Calculated properties

Ba2La5As3S4 (space group R3m); DFT (r2SCAN); G 38 GPa; Young's modulus 95 GPa
Ba3Ca3IrGa2 (space group P-62m), (21-30) surface; DFT (r2SCAN); E_surf 0.49 J/m²
cubic Al2CoGa2Ir3 (space group Pn-3m); DFT (r2SCAN); bulk modulus B 229 GPa
In2SbAs (space group P212121), (100) surface; r2SCAN+rVV10; ionization energy 5.15 eV
(010) monoclinic AuCsHg2Si2Te6 surface (space group P2/c); r2SCAN+rVV10; ionization energy 5.25 eV
orthorhombic Be4Li6Mo9N36NaSi14 (space group Amm2); r2SCAN+rVV10; net magnetization 0.00 Bohr magnetons per atom
orthorhombic AgAlS6Te2Zn6 (space group Pmn21); hybrid DFT (HSE06); calculated electronic band gap 2.71 eV
cubic Li2PdSn (space group F-43m); r2SCAN+rVV10; bulk modulus B 75 GPa
monoclinic GeNi4Si (space group P21/m); DFT (r2SCAN); G 60 GPa; Young's modulus 164 GPa
(111) tetragonal As4CrIn2Sn surface (space group I-42m); r2SCAN+rVV10; E_surf 0.75 J/m²
monoclinic F2I2PdPt2RhSe4 (space group Pm); rev-vdW-DF2; net magnetization 0.00 Bohr magnetons per atom
monoclinic Cr2P (dichromium phosphide) (space group P21/m), (011) surface; DFT (r2SCAN); workfunction 4.39 eV
orthorhombic Cs3CuF12Pb4 (space group Immm); DD-RSH-CAM; calculated fundamental gap at the DD-RSH-CAM level 5.77 eV
MgHgIn4Se8 (space group F-43m); r2SCAN+rVV10; bulk modulus B 62 GPa
monoclinic NbO16Tl2V5 (space group P21/m); DFT (r2SCAN); net magnetization 0.00 Bohr magnetons per atom
tetragonal Ba2In4O3Sc6Y2 (space group I4/mmm); DFT (r2SCAN); bulk modulus B 52 GPa